Crystal  Symmetry  observed  Theory  Remark  Elastic constant C11 [GPa]  Elastic constant C12 [GPa]  Elastic constant C44 [GPa]  Highest spin moment of any atom [μB]
iron  Fm-3m  Fe (γ (fcc)): ordered moment 0.7 μB (for Fe, precipitates in fcc copper, 1.5-4.6 K, neutron diffraction)  r2SCAN  doubtful  90.69  188.1  69.29  2.949